Calculated properties

gaseous VH(vinyl)3⁺, triplet, rearranged, cation of: hydridotrivinylvanadium by ωB97X-D3(BJ) => shortest V–H interatomic distance 1.979 angstrom, shortest V–C interatomic distance 1.933 angstrom